Compound & Symmetry & System & Method & Result \\
\hline
InGa$_{3}$Al$_{2}$N$_{6}$ & P31m, No. 157 & - & LDA & electron effective mass m* 0.21 mₑ \\
Hf$_{3}$TiSe$_{8}$ & P2/m, No. 10 & Se-site As (As$_{\mathrm{Se}}$) (site 3 of 4), 4.17% As doping & rVV10 & near-Fermi-level density of states (DOS, window half-width ≈ 0.4 eV) 0.219 states/eV per atom \\
Cd$_{2}$ZnSe$_{3}$ & - & slab model of the (110) surface, thickness ≈ 8 Å, indexed as {21-30} in the underlying hexagonal cell, Te substituted for the outermost Se & GGA-PBEsol & electron affinity χ 4.0 eV \\
BaCuSbSe$_{3}$ & P$\bar{1}$, No. 2 & Sb-site Sn (Sn$_{\mathrm{Sb}}$), substitution level 1/6 & r²SCAN & lattice parameter along the a axis 4.154 Å; unit-cell parameter b 8.996 Å; length of lattice vector c 9.234 Å; average distance from the impurity site to the 6 nearest atoms 2.984 Å; relative variation of the volume per atom 1.704 % \\